Simulation summary

Task: estimate the optB86b-vdW result for Mg2Hg2TeSe3 [Cm] (remark: doubtful: it includes the strain energy of another functional's geometry).
Answer: E_mix (ref. MgHgSe2 and MgHgTe2, both Cm) 9.046 meV/atom